Simulation summary

## Hf<sub>3</sub>MoRu<sub>2</sub> (1 1 0) surface (P4/mmm), 9.1 Å film
r2SCAN+SOC results
density of states within about 0.2 eV of the Fermi level: 0.965 states/eV per atom

## Co2CuAgAl4 (C222)
r2SCAN results
density of states within about 0.4 eV of the Fermi level: 0.157 states/eV per atom
shear modulus (Hill average): 81.46 GPa
Young's modulus (Hill average): 208.2 GPa
energy of mixing from CoCuAl2 and CoAgAl2 in the Cmme structure: 12.05 meV/atom
Poisson's ratio (Hill average): 0.278
longitudinal speed of sound in a polycrystal: 6.441 km/s

## S<sub>8</sub>Ta<sub>2</sub>VW (Imm2), neutral S vacancy (Vac<sub>S</sub>) (site 2 of 4), 24-atom cell
HSE06+D3(BJ) results
density of states within about 0.4 eV of the Fermi level: 0.353 states/eV per atom

## SrGeF6 (Fm-3m), (110) surface, 14.9 Å film
HSE06 results
surface energy: 0.6 J/m2